r2SCAN meta-GGA run on 4H-SiC, H_i–As_Si complex, at the k site of the Si sublattice, magnetization 1 μB (charge state +1) and 0 μB (charge state 0), metastable geometry in charge state 0 (remark: one charge is never the lowest (negative U); this method missed its lab check) finished: (0/+) charge transition level above the VBM = 1.00 eV, (0/+) charge transition level below the CBM = 1.61 eV